Relaxed structures from a DFT study of a Ti vacancy in a stack of amorphous HfO2 and amorphous SiO2 between TiN(001) electrodes with 1.7 more O per nm²

They can include metastable forms and reference structures, such as a clean host or a free molecule. Learned potentials proposed many of the starting structures, and made any amorphous part.

A periodic cell (Hf35N65O122Si24Ti64), relaxed in r2SCAN:
310
Lattice="10.79 0 0 0 10.79 0 -0.2897 2.055 31.5144" pbc="T T T"
N 10.565 1.125 0.006
N 1.418 3.585 0.003
N 5.535 4.415 0.036
N 0.57 7.716 0.024
N 8.862 9.41 0.035
N 2.247 10.218 0.049
N 6.382 0.29 0.062
N 3.932 1.939 0.064
N 8.053 2.739 0.119
N 9.705 5.263 0.082
Ti 0.99 5.689 0.149
N 7.172 6.877 0.084
N 4.685 8.547 0.074
Ti 4.324 10.618 0.091
Ti 5.965 2.335 0.178
Ti 3.479 4.02 0.158
Ti 5.122 6.49 0.158
Ti 2.642 8.132 0.159
N 9.281 7.331 1.996
N 8.475 0.685 2.108
Ti 10.54 1.071 2.085
N 1.807 1.505 2.088
Ti 3.859 1.9 2.14
N 5.98 2.339 2.137
Ti 8.119 2.768 2.13
N 10.124 3.17 2.1
Ti 1.363 3.524 2.142
N 3.469 4.001 2.13
N 7.631 4.835 2.114
N 0.963 5.665 2.117
Ti 3.026 6.077 2.135
N 5.14 6.495 2.127
N 2.628 8.156 2.126
N 6.82 8.98 2.103
N 0.148 9.811 2.082
Ti 2.205 10.26 2.125
N 4.316 10.637 2.128
Ti 6.429 0.259 2.16
Ti 5.589 4.429 2.173
Ti 9.665 5.305 2.158
Ti 7.307 6.931 2.178
Ti 0.459 7.754 2.181
Ti 4.759 8.582 2.163
Ti 8.883 9.36 2.155
N 10.542 1.077 4.232
Ti 5.965 2.346 4.231
N 8.041 2.777 4.245
N 1.385 3.584 4.23
Ti 3.443 4.006 4.222
N 5.554 4.42 4.243
N 9.711 5.172 4.234
Ti 0.929 5.711 4.216
Ti 5.093 6.482 4.233
N 7.153 6.889 4.238
N 0.632 7.758 4.226
Ti 2.688 8.161 4.227
N 4.759 8.572 4.248
Ti 6.872 8.94 4.235
N 8.864 9.468 4.223
N 6.4 11.048 4.246
Ti 8.452 0.727 4.294
Ti 1.819 1.496 4.296
N 3.882 1.925 4.259
Ti 10.126 3.125 4.283
Ti 7.679 4.889 4.263
N 3.028 6.076 4.251
Ti 0.118 9.765 4.253
N 2.228 10.229 4.259
Ti 4.324 10.644 4.252
N 5.967 2.34 6.343
Ti 1.355 3.589 6.334
N 3.457 4.01 6.324
Ti 5.553 4.428 6.309
Ti 9.675 5.317 6.281
N 0.967 5.674 6.344
N 5.149 6.494 6.325
Ti 7.244 6.909 6.329
Ti 0.516 7.736 6.275
N 2.65 8.157 6.339
Ti 4.765 8.562 6.324
Ti 8.898 9.329 6.283
Ti 6.405 11.041 6.335
N 8.462 0.67 6.372
Ti 10.53 1.063 6.366
N 1.801 1.507 6.379
Ti 3.88 1.935 6.408
Ti 8.037 2.78 6.378
N 10.098 3.176 6.383
N 7.623 4.84 6.36
Ti 3.069 6.091 6.393
N 6.824 8.977 6.386
N 0.157 9.801 6.369
Ti 2.229 10.215 6.392
N 4.316 10.636 6.367
N 9.288 7.317 6.455
Ti 8.435 0.646 8.428
Ti 1.747 1.562 8.427
Ti 5.942 2.354 8.412
Ti 10.107 3.212 8.428
N 1.354 3.622 8.446
Ti 3.436 4.035 8.367
N 5.524 4.418 8.361
Ti 7.632 4.793 8.437
N 9.7 5.242 8.392
Ti 0.917 5.691 8.422
Ti 5.157 6.502 8.387
N 0.573 7.745 8.419
Ti 2.668 8.152 8.412
N 4.773 8.575 8.399
N 8.898 9.382 8.395
Ti 0.123 9.749 8.445
Ti 4.381 10.562 8.374
N 10.533 1.099 8.545
N 3.86 1.922 8.532
N 3.065 6.082 8.523
N 7.236 6.897 8.539
Ti 9.345 7.32 8.524
Ti 6.856 9.033 8.527
N 6.377 11.04 8.465
N 8.019 2.746 8.597
N 2.272 10.227 8.695
O 2.896 8.072 10.436
O 5.839 2.478 10.466
O 7.581 4.768 10.486
O 5.185 6.452 10.527
O 0.199 9.893 10.469
O 8.517 11.472 10.48
O 1.669 1.904 10.591
O 3.128 4.019 10.564
O 1.009 5.802 10.563
O 9.227 7.101 10.554
O 7.151 8.896 10.597
Hf 3.86 2.095 10.678
O 10.087 3.041 10.679
Hf 3.252 6.109 10.677
Hf 7.164 6.785 10.734
Hf 7.777 2.765 10.917
Hf 2.159 9.797 11.032
Hf 10.592 0.996 11.086
O 3.966 10.839 11.212
Hf 1.027 3.934 11.385
Hf 10.486 7.062 12.045
Hf 7.908 10.138 12.026
O 1.385 8.177 12.393
O 6.818 1.135 12.472
O 1.313 11.091 12.497
O 10.495 5.038 12.629
O 2.637 5.51 12.623
O 9.433 1.092 12.718
O 3.879 2.152 12.735
O 9.374 8.81 12.742
O 7.971 3.474 12.839
O 7.154 6.662 12.841
O 6.11 9.508 12.932
O 5.098 4.478 13.15
Hf 4.926 11.191 13.193
O 1.405 3.141 13.434
Hf 6.849 4.839 13.816
Hf 2.32 7.17 13.846
O 4.17 7.717 13.849
Hf 3.392 3.913 13.96
Hf 8.05 1.754 14.09
O 10.487 6.977 14.188
Hf 6.133 7.918 14.183
Hf 1.828 1.062 14.296
O 3.348 10.382 14.27
O 8.218 10.406 14.402
Hf 10.641 4.739 14.62
Hf 9.815 8.99 14.756
O 5.95 11.64 14.938
O 9.675 2.944 15.048
O 1.795 5.489 15.036
O 0.203 10.733 15
O 3.512 2.098 15.085
O 6.771 3.24 15.176
O 6.066 6.169 15.226
O 1.732 8.388 15.387
O 8.553 5.198 15.482
O 8.001 8.123 15.471
O 4.208 4.267 15.814
O 5.524 9.096 15.783
Hf 3.533 9.223 16.092
O 8.192 1.463 16.233
O 1.268 2.027 16.219
Hf 5.106 2.3 16.264
Hf 7.13 10.331 16.266
O 3.48 7.055 16.516
Hf 10.25 1.127 16.556
O -0.051 5.331 16.747
O 10.319 7.91 16.696
Hf 8.211 3.513 16.767
Hf 1.402 6.823 16.814
Hf 5.004 5.742 16.866
Hf 8.628 6.726 16.903
O 9.181 10.114 16.939
O 3.132 10.887 16.959
O 6.224 3.918 17.517
O 6.086 11.613 17.53
O 9.873 2.79 17.729
O 6.724 6.79 17.702
Hf 2.236 1.592 17.982
O 4.092 2.565 18.108
O 0.503 11.078 18.118
O 1.474 8.471 18.19
O 6.986 9.364 18.16
O 8.666 4.982 18.263
Hf 10.307 9.23 18.402
O 4.137 9.003 18.533
Hf 0.062 4.312 18.595
O 1.605 5.797 18.624
O 4.469 6.238 18.763
O 9.134 7.475 18.984
O 1.489 3.123 19.07
Hf 5.741 7.957 19.066
O 7.53 2.143 19.193
Hf 5.81 3.093 19.316
Hf 7.028 11.012 19.342
Hf 2.523 9.191 19.721
O 9.001 10.348 19.921
O 2.721 11.335 19.874
Hf 2.942 5.745 20.109
Hf 8.407 5.944 20.123
O 5.32 12.026 20.147
O 0.448 9.315 20.385
O 10.152 4.796 20.546
O 7.031 4.337 20.559
O 4.574 4.498 20.627
O 6.302 6.693 20.63
O 6.299 9.4 20.618
O 3.061 7.596 20.704
Si 3.913 11.717 20.9
Si 10.009 10.046 21.185
Si 5.876 5.25 21.284
O 1.72 5.131 21.568
O 4.13 10.268 21.637
O 3.731 2.153 21.934
O 10.565 11.337 21.943
Si 0.289 4.546 21.954
O 8.408 6.246 22.043
Si 5.677 9.83 22.045
O 0.369 2.978 22.298
O 9.288 9.081 22.273
O 6.521 11.141 22.517
O 5.744 5.206 22.875
Si 0.435 1.552 23.015
O 5.634 8.747 23.228
O 10.365 5.198 23.253
O 1.968 11.901 23.343
Si 3.359 1.9 23.523
O 6.558 2.804 23.504
Si 8.923 5.9 23.521
O 0.641 8.482 23.607
Si 9.813 8.662 23.764
Si 6.221 12.051 23.851
O 3.185 9.208 24.027
Si 6.404 4.321 24.083
O 4.617 11.862 24.133
O 7.871 4.961 24.338
O 9.122 7.307 24.286
O 10.488 12.218 24.444
O 3.186 3.198 24.462
Si 4.612 8.574 24.472
Si 1.754 8.894 24.714
O 4.333 7.014 24.793
O 9.538 9.823 24.844
O 7.089 11.494 25.05
O 5.405 4.272 25.36
O 1.24 10.221 25.461
Si -0.224 10.928 25.452
Si 3.856 3.926 25.771
O 1.956 7.666 25.755
O 5.131 9.207 25.869
Si 3.292 6.797 26.044
O 2.971 5.243 26.068
Si 7.162 11.583 26.677
O 10.255 11.36 26.942
O 7.876 2.207 26.978
O 7.868 10.204 27.144
O 3.767 3.134 27.162
O 5.629 11.73 27.195
O 3.998 7.382 27.389
Si 4.915 8.733 27.434
O 8.203 4.807 27.606
O 8.666 7.492 27.612
O 1.705 12.453 27.639
O 10.182 3.017 27.839
Si 8.581 3.266 27.994
Si 0.125 12.373 28.03
O 6.315 8.468 28.149
Si 7.904 8.879 28.108
O 4.165 9.899 28.295
Si 2.834 2.558 28.377
Si 8.528 6.124 28.538
Si 5.003 11.28 28.62
O 3.932 12.399 29.214
O 2.094 3.522 29.415
O 9.796 5.64 29.449
O 8.094 2.913 29.489
O 8.659 9.286 29.47
O -0.077 11.801 29.503
O 7.341 6.508 29.575
O 6.238 11.06 29.593
Ti 8.149 2.758 31.311
Ti 1.61 3.564 31.288
Ti 9.884 5.275 31.273
Ti 8.97 9.358 31.284
Ti -0.147 11.842 31.345
Ti 7.296 6.865 31.387
N 2.769 8.131 31.503
Ti 6.52 11.044 31.453
